Calculated properties

With r2SCAN+rVV10 with HSE06 band edges, we obtain for the TiAlN2(001) [rock salt (100)]/strontium titanate (100) contact (remark: this method failed a lab check: a barrier's change between two metals on one substrate) a Φ_Bn of 0.13 eV and a Φ_Bp of 3.20 eV.
With r2SCAN+rVV10 with HSE06 band edges, we obtain for the pentatitanium trisilicide (10-10)/magnesium dititanate (001) contact (remark: this method failed a lab check: a barrier's change between two metals on one substrate) a Φ_Bn of 0.53 eV and a Φ_Bp of 3.92 eV.
With r2SCAN+rVV10 with HSE06 band edges, we obtain for the aluminum(110)/barium bismuthate (10-1) contact (remark: this method failed a lab check: a barrier's change between two metals on one substrate) a Φ_Bn of -0.33 eV and a Φ_Bp of 0.92 eV.
Calculations on Ru(0001) on CaF2(111) (fluorite structure) with r2SCAN+rVV10 with HSE06 band edges yield a Φ_Bn of 3.52 eV.
With r2SCAN with HSE06 band edges, we obtain for zinc oxide (0001) covered by ScZn (remark: this method failed its lab check) a Φ_Bn of 0.23 eV and a Φ_Bp of 2.27 eV.
Calculations on Os(0001) on PbF2(110) (fluorite structure) with r2SCAN+rVV10 with HSE06 band edges yield a Φ_Bn of 2.25 eV.
With r2SCAN with HSE06 band edges, we obtain for silicon(110) covered by VZn3 (remark: this method failed its lab check) a Φ_Bn of 0.40 eV and a Φ_Bp of 0.72 eV.
Calculations on gallium nitride (000-1) covered by YCo5 with r2SCAN with HSE06 band edges (remark: this method failed its lab check) yield a Φ_Bn of 0.99 eV and a Φ_Bp of 2.16 eV.
With r2SCAN+rVV10 with HSE06 band edges, we obtain for Ag(111) on Sn-ended CaSnO3(010) (orthorhombic perovskite structure) a Φ_Bn of 1.33 eV.
With r2SCAN with HSE06 band edges, we obtain for TiRe on Si(111) (remark: this method failed its lab check) a Φ_Bn of 0.26 eV and a Φ_Bp of 0.86 eV.
Calculations on the tantalum nitride (10-10) (P-6m2)/strontium dialuminate (100) contact with r2SCAN+rVV10 with HSE06 band edges (remark: this method failed a lab check: a barrier's change between two metals on one substrate) yield a Φ_Bn of 0.35 eV and a Φ_Bp of 5.24 eV.
Calculations on amorphous SiZnO3 on GaN with r2SCAN with hybrid band edges (remark: a learned potential made the glass; this method failed a lab check: barrier for electrons) yield a conduction band offset of SiZnO3 with respect to GaN of 1.745 eV.
With r2SCAN+rVV10 with HSE06 band edges, we obtain for the scandium arsenide (100)/germanium(100) contact (remark: this method failed a lab check: a barrier's change between two metals on one substrate) a Φ_Bn of 0.80 eV and a Φ_Bp of -0.13 eV.
Calculations on Cd(0001) on BN(0001) (layered boron nitride structure) with r2SCAN+rVV10 with HSE06 band edges yield a Φ_Bn of 2.60 eV.
With r2SCAN+rVV10 with HSE06 band edges, we obtain for the tantalum carbide (100)/RbErS2(10-11) contact (remark: this method failed a lab check: a barrier's change between two metals on one substrate; 4f levels left out) a Φ_Bn of 0.34 eV and a Φ_Bp of 2.83 eV.
With r2SCAN with HSE06 band edges, we obtain for gallium nitride (000-1) covered by TiZn3 (remark: this method failed its lab check) a Φ_Bn of 1.22 eV and a Φ_Bp of 1.93 eV.
With r2SCAN with hybrid band edges, we obtain for amorphous Al0.5Ho0.5O1.29N0.14 on 4H-SiC (remark: a learned potential made the glass; this method failed a lab check: barrier for electrons; 4f levels left out) a conduction band offset of Al0.5Ho0.5O1.29N0.14 with respect to 4H-SiC of 0.676 eV.
Calculations on the CoPt(100)/tetragonal hafnium oxide (100) contact with r2SCAN+rVV10 with HSE06 band edges (remark: this method failed a lab check: a barrier's change between two metals on one substrate) yield a Φ_Bn of 2.41 eV and a Φ_Bp of 3.89 eV.
With r2SCAN with HSE06 band edges, we obtain for zinc oxide (10-10) covered by NbAu2 (remark: this method failed its lab check) a Φ_Bn of -0.31 eV and a Φ_Bp of 2.81 eV.
With r2SCAN+rVV10 with HSE06 band edges, we obtain for the pentatitanium trisilicide (0001)/cesium hexachlorostannate (111) contact (remark: this method failed a lab check: a barrier's change between two metals on one substrate) a Φ_Bn of 0.34 eV and a Φ_Bp of 3.58 eV.
With r2SCAN+rVV10 with HSE06 band edges, we obtain for ML zirconium diselenide on a titanium nitride (110) electrode (remark: this method failed a lab check: a barrier's change between two contacts, against spectra) a Φ_Bn of 0.205 eV and a Φ_Bp of 0.837 eV.
Calculations on aluminum nitride (0001) covered by yttrium dicarbide with r2SCAN with HSE06 band edges (remark: this method failed its lab check) yield a Φ_Bn of 1.79 eV and a Φ_Bp of 3.81 eV.
Calculations on a film of rhodium(111) on sodium chloride (001) with r2SCAN+rVV10 with HSE06 band edges yield a Φ_Bn of 2.96 eV.
Calculations on a film of Cu3Au(111) on calcium titanate (100) with r2SCAN+rVV10 with HSE06 band edges yield a Φ_Bn of 0.27 eV.
With r2SCAN with HSE06 band edges, we obtain for RhGa on Ge(110) (remark: this method failed its lab check) a Φ_Bn of 0.41 eV and a Φ_Bp of 0.25 eV.
Calculations on P6/mmm YSi2(10-11) on I-4 BPO4(100) with r2SCAN+rVV10 with HSE06 band edges (remark: this method failed a lab check: a barrier's change between two metals on one substrate) yield a Φ_Bn of 1.54 eV and a Φ_Bp of 8.10 eV.
With r2SCAN with HSE06 band edges, we obtain for PtZn on Ge(001) (remark: this method failed its lab check) a Φ_Bn of 0.53 eV and a Φ_Bp of 0.12 eV.
With r2SCAN with HSE06 band edges, we obtain for SiGe(001) covered by IrGe a Φ_Bn of 0.83 eV and a Φ_Bp of 0.20 eV.
Calculations on Pm-3m NbIr3(110) on R3m BaTiO3(11-20) with r2SCAN+rVV10 with HSE06 band edges (remark: this method failed a lab check: a barrier's change between two metals on one substrate) yield a Φ_Bn of 0.21 eV and a Φ_Bp of 3.46 eV.
With r2SCAN with HSE06 band edges, we obtain for zinc selenide (001) covered by hafnium diboride (remark: this method failed a lab check: a barrier's change between two contacts on one III–V crystal; this method failed a lab check: a barrier's change between two nitrides or other such compounds on Si or Ge) a Φ_Bn of 1.01 eV and a Φ_Bp of 1.28 eV.
With HSE06, we obtain for Ru_Ti at the C49-TiSi2(010)/Si0.5Ge0.5(001) interface (sheet concentration of 1.62×10¹⁴ atoms/cm²) (remark: an idealized interface; the same calculation in r2SCAN failed its lab check) a Schottky barrier height for electrons of 0.51 eV and a p-type Schottky barrier height of 0.42 eV.
Calculations on the Ti2AlN(0001)/BaCu2O2(100) contact with r2SCAN+rVV10 with HSE06 band edges (remark: this method failed a lab check: a barrier's change between two metals on one substrate) yield a Φ_Bn of 0.37 eV and a Φ_Bp of 2.21 eV.